Simulation summary

formula & system & theory & remark & ¹⁷O C_Q [MHz] \\
\hline
amorphous InGaZnO4 & O atom (bonded to 1 In and 3 Zn; 3.61 Å from the defect) at an O vacancy holding one H (charge -1; as H on metal; the missing O was bonded to 2 Ga and 1 Zn; nearest metals Ga at 1.6 Å, Zn at 1.6 Å, Ga at 1.9 Å, Zn at 3.6 Å and Ga at 3.8 Å) & HSE06 on r2SCAN geometries & such values missed their lab check; a learned potential made the glass; metals trap two of the electrons, and in HSE06 such forms are almost never as stable as charge +1; includes a lasting rearrangement of the glass & 0.89 \\